Calculated properties

As measured, GaSb (F-43m) has a density of 5.6137 g/cm³ (single crystal, 298 K). We ran r2SCAN meta-GGA on wurtzite GaSb and found that its length of lattice vector a is 4.321 Å, its cell length c is 7.129 Å, its mass per unit volume is 5.515 g/cm^3, its mean nearest-neighbour (NN) spacing is 2.652 Å and its shortest nearest-neighbor distance is 2.652 Å.
We ran rVV10 on a nanosheet of MnNiCl2Br2 (C2/m) (1 monolayer) and found that its net magnetic moment μ is 1.17 μ_B/atom.
When the (11-20) surface of WSiC2 (R3m) (7.8 Å thick) is calculated with DFT (PBEsol) (remark: doubtful: it includes the strain energy of another functional's geometry), the specific surface energy is 2.19 J/m².
We ran r2SCAN meta-GGA on the (110) surface of zinc-blende FeN (F-43m) (6.0 Å film) and found that its ionization potential (IP) is 5.28 eV.